At the PET-OMat-S (machine-learned potential) level, Nb4Se3S [P-6m2] (at 15 GPa) (remark: without LO-TO splitting) shows a highest Γ-point phonon frequency of 368 1/cm.
At the hybrid DFT (HSE06) level, CdZn2Pt6Rh3 [C2/m] shows a volume per atom of 14.7 Å^3/atom.
According to DFT-PBEsol, RhTaP [P-62m] (remark: doubtful) has a room-temperature resistivity of 83.7 μΩ-cm.
At the MS1 level, TiAu3NaTe4 [P-43m] shows a harmonic mean of the directional hole effective masses of 0.272 m_e.
According to PET-OMAD-S (machine-learned potential), IrCuAl2 [P4/mmm] has a bulk modulus of 169 GPa.
At the DFT-PBEsol level, NiIr2 [P-3m1] (uniaxial strain ε = -2% along [11-20]) shows a softest optical mode frequency at q = 0 (negative if unstable) of 98.00 1/cm.
At the hybrid DFT (HSE06) level, Nb4C3 [I4/mmm] (remark: doubtful: it includes the strain energy of another functional's geometry) shows an E_f of -0.67 eV/atom.
According to DFT (r2SCAN), Hg3CdMgO5 [P1] (remark: doubtful: two programs disagree under PBEsol) has a mean NN distance of 2.026 Å and a b lattice parameter of 5.844 Å.
At the DFT (r2SCAN) level, In4CN2O [I-42m] shows a D_calc of 6.660 g/cm³, a mean NN distance of 2.171 Å, a lattice parameter a of 5.007 Å, a lattice parameter c of 10.25 Å and an average distance from the In site to its 4 nearest neighbors of 2.186 Å.
At the DFT (LDA) level, AlNbO4 [Cmmm] (remark: doubtful: it includes the strain energy of another functional's geometry) shows an E_f of -3.15 eV/atom.
According to hybrid DFT (HSE06), GaMg2La3 [P-3m1] has a calculated bandgap of 0.00 eV.
According to TM, BeLi2GeSe4 [I-4] has an E_f of -0.82 eV/atom.
At the HISS level, Ag3Si [Pmm2] shows an electronic DOS in a window of about ±0.2 eV centered on the Fermi energy of 0.224 states/eV per atom and a mean Fermi speed of 11.61 10⁵ m/s.
At the DFT (r2SCAN) level, BaRu2O6 [P-31m] shows an electronic DOS in a window of about ±0.2 eV centered on the Fermi energy of 0.590 states/eV per atom.
At the MACE-MPA-0 (machine-learned potential) level, AlGaBaSe4 [P4/nbm] (biaxial ε_∥ = +0.75%, (001) plane) (remark: without LO-TO splitting) shows a highest Γ-point phonon frequency of 369 1/cm.
According to hybrid DFT (HSE06), In2GaAlP4 [P3m1] (at 2 GPa) has a calculated bandgap of 1.62 eV. In experiments on Al0.25Ga0.25In0.5P (alloy, F-43m) at ambient pressure, the band gap is 2.25 eV (disordered alloy, at direct-indirect crossover composition).